Computed values

Formula  System  Method  Remark  Result
(101)-oriented alpha-cristobalite SiO2 with a silanol number of 4.9 OH/nm2 (all single silanols)  reaction O-SiI3* + H2O → O-SiI2(OH)* + HI (co-reactant's ligand exchange; following O-H* + SiI4 → O-SiI3* + HI; the grafted Si is bonded to one O of the surface), periodic cell with a 1.63 nm² cross section  HSE06-D3(BJ)//r2SCAN+rVV10  -  E_LUMO − E_vac of the slab after reaction, with any gaseous byproduct removed -1.83 eV
Si(100)-(2×1):H (one H per dimer atom)  reaction Si-H* + GaEt3 → Si-Et* + GaHEt2 (ligand's swap with surface hydrogen), periodic cell with a 1.18 nm² cross section  r2SCAN+rVV10  its k-points omit Γ, so the gap may be too wide  E_LUMO − E_vac of the slab after reaction, with any gaseous byproduct removed -3.37 eV
(0001)-oriented beta-Si3N4 with surface concentrations of 6.0 NH2/nm2 and 6.0 NH/nm2  reaction N-W(NtBu)2(NMe2)* + NH3 + NH3 → N-W(NtBu)2(NH2)* + HNMe2 + NH3 (co-reactant's ligand exchange; following N-H* + W(NtBu)2(NMe2)2 → N-W(NtBu)2(NMe2)* + HNMe2; the grafted W is bonded to one NH of the surface), periodic cell with a 1.50 nm² cross section  HSE06-D3(BJ)//r2SCAN+rVV10  -  E_LUMO − E_vac of the slab after reaction, with any gaseous byproduct removed -0.89 eV
hydroxylated α-Al2O3(0001), with 15.3 bridging OH per nm²  reaction O-ZnEt* + H2O → O-Zn(OH)* + C2H6 (co-reactant's ligand exchange; following O-H* + ZnEt2 → O-ZnEt* + C2H6; the grafted Zn is bonded to one O and two OH of the surface), periodic cell with a 1.37 nm² cross section  HSE06-D3(BJ)//r2SCAN+rVV10  the reference surface relaxed to a lower form  E_LUMO − E_vac of the slab after reaction, with any gaseous byproduct removed -1.10 eV
Si0.5Ge0.5(100)-(2×1), with one H on each dimer atom  etch step (*Ge)(*Si)Si(OH)2 + H2O(g) + H2O(g) → (*Si)Si(OH)3 + *GeH + H2O(g) (H2O breaking the Si-Ge back bond, with a second H2O as the proton's relay; once the site has reacted with 1 H2O), at the Si that starts bonded to O at 1.64, O at 1.65, Si at 2.36 and Ge at 2.40 Å, whose 2.40 Å bond breaks, 1.22 nm² cell  HSE06-D3(BJ)//r2SCAN+rVV10  its k-points omit Γ, so the gap may be too wide; one random arrangement of the alloy  vacuum-referenced energy of the slab's lowest unoccupied state after reaction and desorption of any volatile product -3.21 eV